We ran DFT-r2SCAN on LiS (space group P63/mmc) and found that its volume is 16.3 Å³ per atom.
We ran SevenNet-l3i5 (machine-learned potential) on ScHf3ZrAlN2 (space group P3m1) and found that its volume is 16.7 Å³ per atom.